Within r2SCAN meta-GGA, NaAg3O4 in Pmmm (remark: the crystal is unstable) is found to have a reaction energy for O2 evolution of 0.27 eV per molecule. Within r2SCAN meta-GGA, Cu3 Nd1 Ni4 O12 in Immm (remark: the crystal is unstable) is found to have a reaction energy for O2 evolution of -2.95 eV per molecule.